DFT results

TM gives SrCuFeCoF8 (space group Cmm2) (remark: doubtful: it includes the strain energy of another functional's geometry) a ΔH<sub>mix</sub> relative to SrCuCo<sub>2</sub>F<sub>8</sub> (Cmmm) and SrCuFe<sub>2</sub>F<sub>8</sub> (Cmmm) of -0.746 meV/atom.